Formula, Space group, Method, Remark, Relative total energy (Cmcm phase taken as zero) [meV/atom]
silicon, -, LDA, doubtful: it includes the strain energy of another functional's geometry, -98.85
monoclinic silver sulfide, #11, PW91, doubtful: it includes the strain energy of another functional's geometry, 0.11